Formula; Space group; System; Theory; Remark; Birefringence (extraordinary less ordinary index); experiment
CsCdBr₃ (cesium cadmium bromide); P6₃/mmc; -; PBEsol; doubtful; 0.044; -
AgCl (silver chloride); F4̄3m; -; PBEsol; -; 0.000; -
delafossite silver aluminate; R3̄m; -; PBEsol; doubtful; -0.172; -
potassium tantalum bismuth oxide K₂TaBiO₆; Fm3̄m; -; LDA; -; 0.000; -
YAuO2; P63/mmc; -1.5% biaxial strain in the (0001) plane; PBE; doubtful; -0.101; -
LaTeCl; P63mc; -; PBE+D3(BJ); doubtful; 0.068; -
tetragonal BaTiO3; P4mm; +1.5% biaxial strain in the (001) plane, other dimensions held; PBEsol; doubtful; -0.138; unstrained BaTiO3 (P4mm): size of the birefringence = 0.07 (single crystal)
layered hexagonal aluminum nitride; -; [0001] axis strained uniaxially by -1.2%; PBE; doubtful; 0.094; -
α-lithium aluminum oxide; -; (0001) plane strained biaxially by +1.2%; PBEsol; doubtful; -0.062; -
zincblende tin carbide; F4̄3m; -; LDA; -; 0.000; -
zincblende cadmium sulphide; F4̄3m; -; RPBE+D3; -; 0.000; CdS (P63mc): size of the birefringence = 0.014 (single crystal, at 550 nm)
alpha-LiH₂N; I4̄; 6 GPa; PBEsol; doubtful; 0.036; -